DFT results

Compound; Space group; System; Theory; Remark; Result
Sr2TaNO3; #63; (010) biaxial strain, ε = -2.4%; r2SCAN; doubtful; ε(0) 61.2
Ga3AlPAs3; #156; (0001) biaxial strain, ε = -2%; GFN1-xTB (tight binding); -; average volume per atom 22.3 Å3/atom
Sc3CoAl3Ge2; #189; (10-10) biaxial strain, ε = +1%; SCAN+rVV10; -; "DOS near EF (about ±0.2 eV) 0.288 states/eV per atom; strain energy per atom 2.050 meV per atom; mean in-plane normal stress in the tension-positive convention 2.339 GPa"
NbMoCu2Al4; #115; -; PET-OMat-S (machine-learned potential); -; "C44 69.26 GPa; Hill-averaged Poisson ratio 0.331"
SrO2; Pna21; -; r2SCAN; -; ω_max(Γ) of the simulation cell 886.0 cm-1
Zr3C2; #164; (11-20) biaxial strain, ε = -1.5%; r2SCAN; -; "unit-cell parameter a 3.318 Å; unit-cell edge length c 7.979 Å; density ρ 6.425 g/cc; mean nearest-neighbour (NN) spacing 2.265 Å; distance from carbon to the closest atom in its first coordination shell 2.240 Å; maximum distance from C to its first-shell neighbors 2.387 Å"
YPd; Cmcm; +2.4% uniaxial strain along [010]; r2SCAN; -; frequency of the lowest Γ-point optical mode (negative values denote imaginary frequencies) 90.37 cm-1
IrPS; P213; +3.6% uniaxial strain along [001]; HSE06; -; average volume per atom 15.3 Å3/atom
SnPb2ZnSeTe3; #6; -; HSE06; -; "hole effective mass mh* harmonically averaged over directions 0.185 mₑ; ΔH_mix relative to Pb3ZnSeTe3 (Amm2) and Sn3ZnSeTe3 (Amm2) -0.536 meV per atom"
Nb2MoRu4Rh; P4/mmm; -; PBEsol; without LO-TO splitting; top zone-centre optical mode 253 cm-1
HfTiS2Se2; #156; -; PBEsol+DMFT; -; "highest long-lived on-site d-electron moment in the paramagnetic (PM) phase 0.000 Bohr magnetons; maximum equal-time d-shell moment 1.439 Bohr magnetons"
CsBeAs; #129; -; GW (G₀W₀@PBE); -; theoretical smallest valence-to-conduction band gap at the same k-point 1.333 eV
Na2BaS2; P-3m1; -; HSE06+BSE; -; "lowest direct exciton binding energy 0.572 eV; optical gap (lowest bright exciton) 3.567 eV; RI at 589 nm (incl. excitons) 2.299"
AlSe; R-3m; -; LDA; -; theoretical bandgap energy 0.88 eV
Hf6Mn3NiIr2; Immm; -; r2SCAN; -; "density ρ 14.32 g/cc; mean nearest-neighbour (NN) spacing 2.748 Å; unit-cell parameter a 4.515 Å; lattice parameter b 6.367 Å; unit-cell edge length c 13.55 Å; Ir–neighbour distance averaged over the 8 closest atoms 2.773 Å"
PdTl2F6; #225; -2.25% [110] uniaxial strain; PBEsol; doubtful: two programs disagree under PBEsol; ε(0) 15.5
TiW2Ir; #131; at the lattice parameters of TiV2Ir; TASK; -; DOS near EF (about ±0.2 eV) 0.789 states/eV per atom
RbLiMoO4; #82; -; PET-OMat-S+D3(BJ) (machine-learned potential); -; "arithmetic mean of the Voigt and Reuss shear moduli 12.25 GPa; Hill-averaged Young's modulus 31.13 GPa; C11 51.73 GPa; C12 16.43 GPa; C13 12.57 GPa; C33 27.77 GPa"
TiMnTe4; #164; 0.5 GPa; PBEsol+DMFT; -; "highest long-lived on-site d-electron moment in the paramagnetic (PM) phase 3.060 Bohr magnetons; maximum equal-time d-shell moment 3.300 Bohr magnetons"
Mn4S3Te; #8; -; vdW-DF-cx; not the ground state; total magnetic moment per atom 2.44 Bohr magnetons per atom
Cd3Zn3SeTe5; #156; 1 GPa; HSE06; -; theoretical bandgap energy 1.20 eV
Rb3Al2GaBi3H3; #146; -; MACE-MPA-0 (machine-learned potential); -; average volume per atom 28.7 Å3/atom
NbNO; #12; -; MACE-MPA-0 (machine-learned potential); -; E_f -1.73 eV atom⁻¹
SnGe6Si; I-4; +1% biaxial strain in the (001) plane; GFN1-xTB (tight binding); -; frequency of the lowest Γ-point optical mode (negative values denote imaginary frequencies) 58.45 cm-1